Calculated properties

crystal	space group	method	volume [Å3/atom]
CaCuP	P6₃/mmc	PBEsol+D3	17